{"formula": "NaRhSe2", "sg": "R3m", "xc": "PET-OMat-S (machine-learned potential)", "K_0 [GPa]": 58}
{"formula": "Ba2CdTe2F2", "sg": "P-4m2", "xc": "SevenNet-0 (machine-learned potential)", "K_0 [GPa]": 34}
{"formula": "AuPd4In", "sg": "P3m1", "xc": "PET-OMAD-S (machine-learned potential)", "K_0 [GPa]": 165}
{"formula": "CaF2", "sg": "P42/mnm", "xc": "PBEsol", "K_0 [GPa]": 70, "experiment": "CaF2 (fluorite, Fm-3m): bulk modulus 81 GPa (isothermal, diamond anvil cell XRD)"}
{"formula": "Li4HF3", "sg": "Pm-3m", "xc": "AFQMC", "K_0 [GPa]": 68}
{"formula": "KAsF4", "sg": "C2", "xc": "PET-MAD-S 1.6 (machine-learned potential)", "K_0 [GPa]": 20}
{"formula": "W2Ag2CuAl3", "sg": "P4mm", "xc": "PET-MAD-S 1.6 (machine-learned potential)", "K_0 [GPa]": 163}
{"formula": "MgLaAuGe2", "sg": "I-4m2", "xc": "HSE06", "K_0 [GPa]": 80}
{"formula": "Li2AcAlTe3S", "sg": "Cm", "xc": "MACE-MPA-0 (machine-learned potential)", "K_0 [GPa]": 33}
{"formula": "MgCdZnSe3", "sg": "Imm2", "xc": "PET-MAD-S 1.6 (machine-learned potential)", "K_0 [GPa]": 52}
{"formula": "CaAu5Zn", "sg": "I-4m2", "xc": "PBEsol", "K_0 [GPa]": 121}
{"formula": "ZrCu6Al", "sg": "P4/mmm", "xc": "PBEsol", "K_0 [GPa]": 145}